First-principles data

r2SCAN gives trigonal In5AlP5As in P3m1, no. 156 an electron effective mass of 0.09 m_e.

rev-vdW-DF2 predicts that orthorhombic ordered GeSe0.5Te0.5 in Pmn2_1, no. 31 (remark: doubtful: the gap is so narrow that the bands may be inverted) has an electron effective mass of 0.27 m_e.

rev-vdW-DF2 predicts that AuC6F5 in Cmcm has an electron effective mass of 0.94 m_e.

LAK gives tetragonal Rb2GeBr2I2 in I4/mmm, no. 139 (+1% (001) biaxial strain) an electron effective mass of 0.23 m_e.